First-principles data

When ordered Mg0.6Hg0.4Se (R3m) is calculated with hybrid DFT (HSE06), the calculated smallest direct gap is 1.033 eV.
We ran hybrid DFT (HSE06) on C4 Hf1 Si2 Ti1 (P3m1) and found that its calculated smallest direct gap is 1.813 eV and its median energy of the optical transitions is 4.925 eV.
When B2 PdIn (+1.5% biaxial strain parallel to (111)) is calculated with mTASK, the density of states within about 0.2 eV of the Fermi level is 0.307 states/eV per atom and the mean Fermi velocity is 11.51 10⁵ m/s.
When Ga1 Se1 (Fm-3m) is calculated with DFT (r2SCAN), the formation energy is -0.39 eV/atom. As measured, Ga1 Se1 (phase not stated) has a formation enthalpy of -35 kcal/mol (298 K, combustion calorimetry).